{"compound": "amorphous InGaZnO4 (cooled at 270 K/ps)", "system": "In atom (neighbours O at 2.00, 2.05 and 2.23 Å; nearest metal In at 3.07 Å; 2.52 Å from the defect) with the most spin in its sphere at an O vacancy holding one H (charge 0; as H on metal; the missing O was bonded to 1 In and 3 Zn; nearest metals Zn at 1.9 Å, Zn at 2.1 Å, Zn at 2.3 Å, In at 2.5 Å and Ga at 3.7 Å)", "method": "r2SCAN", "remark": "not checked against measurements; a learned potential made the glass; the structure isn't a minimum in HSE06; this method's Ga and In couplings were 30 to 70% too small in two measured radicals; the isotropic part lacks core polarization; this form is never the stable one in HSE06", "isotropic ¹¹⁵In hyperfine coupling [MHz]": 5340, "principal ¹¹⁵In hyperfine value (smallest in size) [MHz]": 5234, "principal ¹¹⁵In hyperfine value (middle in size) [MHz]": 5240, "principal ¹¹⁵In hyperfine value (largest in size) [MHz]": 5545}
{"compound": "amorphous In-Ga mixed oxide with a molar In-to-Ga ratio of 1:2", "system": "In atom (neighbours O at 2.05, 2.09, 2.11 and 2.11 Å; nearest metal Ga at 3.18 Å; 4.82 Å from the defect) at an O vacancy holding one H (charge 0; as H on metal; the missing O was bonded to 1 In and 2 Ga; nearest metals Ga at 1.8 Å, In at 2.2 Å, Ga at 2.3 Å, Ga at 3.3 Å and Ga at 3.7 Å)", "method": "HSE06 on r²SCAN geometries", "remark": "not checked against measurements; a learned potential made the glass; this method's Ga and In couplings were 30 to 70% too small in two measured radicals; the isotropic part lacks core polarization; this form is never the stable one in HSE06", "isotropic ¹¹⁵In hyperfine coupling [MHz]": 122, "principal ¹¹⁵In hyperfine value (smallest in size) [MHz]": 107, "principal ¹¹⁵In hyperfine value (middle in size) [MHz]": 109, "principal ¹¹⁵In hyperfine value (largest in size) [MHz]": 150}